{"compound": "w-aluminium nitride", "method": "DD-r²SCANH", "computed direct band gap [eV]": 6.552, "measured": "band gap = 6.2 eV (wurtzite, 298 K)"}